According to HSE06, Re$_3$MoS$_4$Te$_4$ (R3m) has a DOS near E$_F$ (about ±0.4 eV) of 0.263 states/eV per atom.
At the PBEsol level, Sr3MnN3 (P63/m) (spins alternating (0001) planes) shows a DOS near E$_F$ (about ±0.4 eV) of 0.469 states/eV per atom, a max. atomic spin moment m$_s$ of 0.989 μB and an energy difference ΔE with respect to the ferromagnetically initialised state of -3.43 meV per Mn atom.
According to r2SCAN, Ca$_2$PtSn (Cmc2$_1$) has a DOS near E$_F$ (about ±0.2 eV) of 0.296 states/eV per atom.
According to rVV10, C$_6$H$_3$I$_3$ (P2$_1$2$_1$2$_1$) (under 4.5 GPa) has a directionally averaged hole effective mass (harmonic mean) of 1.050 m_0.
According to PBEsol, Fe$_7$Ni (Pmmm) (under biaxial strain of -0.75% in the (001) plane) has a volume of 10.9 Å³ per atom.
According to r2SCAN, an ultrathin sheet of InCl$_3$ (in the InBr$_3$ lattice) has a conduction band minimum below the vacuum level of 4.56 eV.
At the CAM-B3LYP level, Zn$_2$Cd$_4$Se$_3$Te$_3$ (Cm) shows a theoretical smallest direct gap of 3.719 eV.
At the PBEsol level, ordered TiTa$_{0.5}$Nb$_{0.5}$NiGa$_5$ (I4/mmm) (in the Ti$_2$TaNbNi$_2$Al$_{10}$ lattice) shows a DOS near E$_F$ (about ±0.4 eV) of 0.698 states/eV per atom.